Calculated properties

At the r2SCAN+rVV10 level, indium (110) grown on trimolybdenum silicide (100) shows a work of separation per unit area of 2.87 J m-2, a shortest film–substrate distance of 2.72 Å and a work function difference (In minus Mo3Si) of 0.0858 eV.
At the r2SCAN+rVV10 level, Si2CN4 (100) grown on hexagonal cadmium sulfide (11-20) shows a work of separation per unit area of 0.718 J m-2, a shortest film–substrate distance of 2.18 Å and a dipole-induced potential shift at the interface of 0.606 eV.
At the r2SCAN+rVV10 level, Gd2BiO2 (101) grown on lanthanum oxyorthosilicate (100) shows a shortest film–substrate distance of 2.34 Å and a dipole-induced potential shift at the interface of 1.03 eV.
According to r2SCAN+rVV10 with HSE06 band edges, the sodium telluride (110)/hafnium silicate (110) heterojunction has an E_v(Na2Te) - E_v(HfSiO4) of 3.41 eV and an E_c(Na2Te) - E_c(HfSiO4) of -1.16 eV.